Simulation summary

Formula  System  Functional  Remark  Log10 of an upper bound on the high-pressure rate constant in s⁻¹ (200 °C)  Log10 of an upper bound on the high-pressure rate constant in s⁻¹ (300 °C)  Log10 of an upper bound on the high-pressure rate constant in s⁻¹ (400 °C)
gas-phase reaction SiCpH3 → SiH3 + Cp  -  a collision-limit estimate on ωB97M-V//PBE0-D3(BJ)  not checked against measurements  -14.1  -8.4  -4.4
gas-phase reaction Cu(hfac)2(NH3) → Cu(hfac)2 + NH3  hfac: hexafluoroacetylacetonato  a collision-limit estimate on ωB97M(2)//PBE0-D3(BJ)  not checked against measurements  9.7  10.9  11.7
gas-phase reaction ZnH(CF3) → ZnH + CF3  -  a collision-limit estimate on PBE0-D3(BJ)  not checked against measurements  -13.8  -8.4  -4.5
gas-phase reaction GeMe3(OtBu) → GeMe3 + OtBu  -  a collision-limit estimate on r²SCAN-D4//PBE0-D3(BJ)  not checked against measurements  -20.7  -13.7  -8.7